hybrid DFT (HSE06) predicts that ZnInGeAs3 in Cm (remark: doubtful: it includes the strain energy of another functional's geometry) has a formation energy from the elements of -0.25 eV/atom.
hybrid DFT (HSE06) gives CaMgSc2Zn4 in R-3m (remark: doubtful: it includes the strain energy of another functional's geometry) a formation energy from the elements of -0.22 eV/atom.
MACE-MPA-0 (machine-learned potential) gives NaBeP in P-6m2 a formation energy from the elements of -0.47 eV/atom.
hybrid DFT (HSE06) predicts that a two-dimensional structure of Ni$_{5}$SnSe$_{2}$ in I4/mmm (1L nanosheet) (remark: doubtful: it includes the strain energy of another functional's geometry) has a formation energy from the elements of -0.29 eV/atom.
r²SCAN+SOC predicts that AuTlSb in Pna21 (remark: doubtful: it includes the strain energy of another functional's geometry) has a formation energy from the elements of -0.11 eV/atom.
DFT (r2SCAN) predicts that Mg2Cd3S3Se2 in Imm2 has a formation energy from the elements of -1.12 eV/atom.
DFT (r2SCAN) predicts that BaMgAg in Pnma has a formation energy from the elements of -0.20 eV/atom.
WC predicts that VGa3 in I4/mmm (remark: doubtful: it includes the strain energy of another functional's geometry) has a formation energy from the elements of -0.21 eV/atom.
PET-MAD-S 1.6 (machine-learned potential) gives Ti$_{2}$MoPd in Fm$\bar{3}$m a formation energy from the elements of -0.42 eV/atom.
PBEsol+D3(BJ) predicts that Ba$_{4}$H$_{4}$Se$_{4}$I$_{3}$Br in Cm (remark: doubtful: it includes the strain energy of another functional's geometry) has a formation energy from the elements of -1.45 eV/atom.
DFT (PBEsol) predicts that Hf$_{3}$TiP$_{4}$ in P3m1 has a formation energy from the elements of -1.35 eV/atom.
SevenNet-0 (machine-learned potential) predicts that LuCu$_{6}$O$_{8}$ in Fm$\bar{3}$m has a formation energy from the elements of -1.13 eV/atom.
PET-OMat-S (machine-learned potential) predicts that BaAu2Sn2 in P4/nmm has a formation energy from the elements of -0.62 eV/atom.
hybrid DFT (HSE06) gives Pt$_{10}$PbGeP$_{2}$ in I4/mmm a formation energy from the elements of -0.41 eV/atom.
hybrid DFT (HSE06) predicts that In$_{2}$TeS in Ima2 has a formation energy from the elements of -0.42 eV/atom.
r²SCAN+rVV10+SOC gives Pb$_{5}$S$_{3}$SeTe in Imm2 (remark: doubtful: it includes the strain energy of another functional's geometry) a formation energy from the elements of -0.53 eV/atom.
SevenNet-l3i5 (machine-learned potential) predicts that YPdAs in Pnma has a formation energy from the elements of -1.22 eV/atom.
SevenNet-0 (machine-learned potential) predicts that Sc$_{3}$S$_{2}$ in R$\bar{3}$c has a formation energy from the elements of -1.48 eV/atom.
MS2 predicts that BaBiCuS$_{3}$ in Cmcm (remark: doubtful: it includes the strain energy of another functional's geometry) has a formation energy from the elements of -0.98 eV/atom.
mBEEF predicts that La$_{2}$Pd$_{2}$Te in P4/mbm (remark: doubtful: it includes the strain energy of another functional's geometry) has a formation energy from the elements of -1.16 eV/atom.
mBEEF predicts that RbHgBiBr6 in P312 (remark: doubtful: it includes the strain energy of another functional's geometry) has a formation energy from the elements of -1.04 eV/atom.
BEEF-vdW gives TiHf$_{2}$NbC$_{4}$ in R3m (remark: doubtful: it includes the strain energy of another functional's geometry) a formation energy from the elements of -0.87 eV/atom.
DFT (PBEsol) predicts that HfZr$_{2}$NbN$_{4}$ in R$\bar{3}$m has a formation energy from the elements of -1.73 eV/atom.
r²SCAN+D3(BJ) gives aluminum trichloride in #148 a formation energy from the elements of -1.83 eV/atom. In experiments on AlCl3 (hexagonal), the formation enthalpy is -704.2 kJ/mol (298 K).
TM gives TlSe-type InGaTe$_{2}$ (remark: doubtful: it includes the strain energy of another functional's geometry) a formation energy from the elements of -0.28 eV/atom.
SevenNet-0 (machine-learned potential) predicts that In4BiSb3O8 in R-3m has a formation energy from the elements of -1.18 eV/atom.
DFT (r2SCAN) predicts that Ba$_{3}$Ca in P4/mmm has a formation energy from the elements of 0.03 eV/atom.
DFT (PBEsol) gives Co$_{4}$Pt$_{5}$Ni$_{4}$ in I4/m a formation energy from the elements of -0.04 eV/atom.
hybrid DFT (HSE06) gives FePt$_{2}$Ni$_{6}$ in C2/m (remark: doubtful: it includes the strain energy of another functional's geometry) a formation energy from the elements of -0.20 eV/atom.
PET-OMAD-S (machine-learned potential) gives Mg$_{2}$PtAl in P6$_{3}$/mmc a formation energy from the elements of -0.68 eV/atom.
MACE-MPA-0 (machine-learned potential) gives Ti2Zn5Si in Pbam a formation energy from the elements of -0.30 eV/atom.
DFT (PBEsol) predicts that HfZr$_{5}$AlAs$_{2}$ in Amm2 has a formation energy from the elements of -0.74 eV/atom.